{"compound": "MgO", "system": "substitutional Hg on the Mg site (HgMg), ground-state configuration in each charge state", "method": "DD-r²SCAN", "remark": "the supercell may bias an open shell's anisotropy; not checked against measurements", "elastic dipole P at charge +2, Fermi level at the valence band maximum, with P_ij = P δ_ij (positive for expansion of the host) [eV]": 12.0}
{"compound": "L12 Al3Sc", "system": "substitutional Li on the Sc site (LiSc)", "method": "RPBE", "remark": "not checked against measurements", "elastic dipole P, with P_ij = P δ_ij (positive for expansion of the host) [eV]": -1.4}
{"compound": "TiN", "system": "substitutional Li on the Ti site (LiTi)", "method": "RPBE", "remark": "not checked against measurements", "elastic dipole P, with P_ij = P δ_ij (positive for expansion of the host) [eV]": -3.4}
{"compound": "CaF2-type CoSi2", "system": "vacancy on the Co sublattice (VCo)", "method": "PBEsol", "remark": "not checked against measurements", "elastic dipole P, with P_ij = P δ_ij (positive for expansion of the host) [eV]": -5.3}
{"compound": "B2 RuAl", "space_group": "Pm-3m", "system": "substitutional Ag on the Ru site (AgRu)", "method": "r2SCAN", "remark": "not checked against measurements", "elastic dipole P, with P_ij = P δ_ij (positive for expansion of the host) [eV]": 5.0}
{"compound": "rock salt ZrN", "system": "H interstitial (H(i)), lowest-energy structure on the migration pathway", "method": "PBEsol", "remark": "not checked against measurements", "elastic dipole P, with P_ij = P δ_ij (positive for expansion of the host) [eV]": 4.5}
{"compound": "NiSi2", "space_group": "Fm-3m", "system": "Ti on Ni's site", "method": "RPBE", "remark": "not checked against measurements", "elastic dipole P, with P_ij = P δ_ij (positive for expansion of the host) [eV]": 10.2}
{"compound": "Cu", "system": "substitutional Co impurity (CoCu)", "method": "r2SCAN", "remark": "the same calculation in PBEsol missed its lab check", "elastic dipole P, with P_ij = P δ_ij (positive for expansion of the host) [eV]": 0.5}
{"compound": "zinc-blende InP", "space_group": "F-43m", "system": "vacancy of In, in its lowest form at each charge", "method": "r2SCAN", "elastic dipole P at charge -3, Fermi level at the valence band maximum, with P_ij = P δ_ij (positive for expansion of the host) [eV]": -8.7}
{"compound": "Ni", "system": "substitutional Zr impurity (ZrNi)", "method": "PBEsol", "remark": "the same calculation in RPBE missed its lab check", "elastic dipole P, with P_ij = P δ_ij (positive for expansion of the host) [eV]": 13.2}
{"compound": "C", "space_group": "Fd-3m", "system": "Re on C's site, in its lowest form at each charge", "method": "r2SCAN", "elastic dipole P at charge -1, Fermi level at the valence band maximum, with P_ij = P δ_ij (positive for expansion of the host) [eV]": 42.2}
{"compound": "Ta", "space_group": "Im-3m", "system": "vacancy of Ta", "method": "RPBE", "remark": "the same calculation in PBEsol missed its lab check", "elastic dipole P, with P_ij = P δ_ij (positive for expansion of the host) [eV]": -9.5}
{"compound": "zinc blende Si0.5Ge0.5", "system": "substitutional Rh on the Si site (RhSi), ordered alloy, ground-state structure in each charge state", "method": "HSE06", "remark": "not checked against measurements", "elastic dipole P at charge +1, Fermi level at the valence band maximum, with P_ij = P δ_ij (positive for expansion of the host) [eV]": -0.6}
{"compound": "rock salt TiC", "system": "substitutional F on the C site (FC)", "method": "r2SCAN", "remark": "not checked against measurements", "elastic dipole P, with P_ij = P δ_ij (positive for expansion of the host) [eV]": 4.8}
{"compound": "Ge", "system": "Mn interstitial (Mn(i)), lowest-energy structure on the migration pathway", "method": "PBEsol", "remark": "the same calculation in r2SCAN missed its lab check", "elastic dipole P at charge +2, Fermi level at the valence band maximum, with P_ij = P δ_ij (positive for expansion of the host) [eV]": 5.7}
{"compound": "Nb", "space_group": "Im-3m", "system": "Au on Nb's site", "method": "RPBE", "remark": "the same calculation in PBEsol missed its lab check", "elastic dipole P, with P_ij = P δ_ij (positive for expansion of the host) [eV]": -1.5}